Formula, System, Functional, Remark, ΔBE(Hf 4f7/2) vs. the substrate peak [eV], Hf 4f7/2 BE shift from the substrate line (initial-state part only) [eV], Final-state relaxation term in BE(Hf 4f7/2) − BE(substrate Hf 4f7/2) [eV]
amorphous HfO2 with 6.7 OH groups/nm², "surface Hf atom (bonded to 7 O, and to F of the adsorbate; 4.4 Å below the adsorbate-free surface's top heavy atom; one of 2 alike) beside reacted ClF3 (split into ClF (with no bond to the surface) and 2 × F (on Hf)), at a coverage of 0.84/nm²", r2SCAN ΔSCF on r2SCAN+rVV10 geometries, "its lab check passed, but had no case like this; one small patch, and a learned potential made the glass; other products may be lower; less sure for a transition metal in a compound", 0.11, 0.07, 0.04